Task: estimate the DFT-PBEsol result for cubic Li2NaAs (space group Fm-3m, #225).
Answer: electron effective mass m* 0.29 m_e

Task: estimate the GLLB-SC result for orthorhombic SnSi3O8 (space group Cmmm, #65) (applied [010]–[001] shear of +1.12%).
Answer: electron effective mass m* 0.41 m_e

Q: What does DFT (LDA) give for tetragonal KSn2Cl5 (space group I4/mcm, #140) (at p = 1 GPa)?
A: The electron effective mass m* is 0.43 m_e.

Task: estimate the DFT-PBE result for rhombohedral Na2TaNbO6 (space group R-3, #148) (-2% axial strain in the [0001] direction) (remark: doubtful).
Answer: electron effective mass m* 0.49 m_e